DFT results

CdHfF₆ (cadmium hafnium fluoride) (P4/mmm), -2.25% biaxial strain in the (001) plane; DFT-r2SCAN; unit-cell parameter a 4.095 Å; c lattice constant 8.933 Å; crystal density 4.488 g/cm^3; mean nearest-neighbour (NN) spacing 1.996 Å; maximum first-shell F–neighbour separation r_max 2.048 Å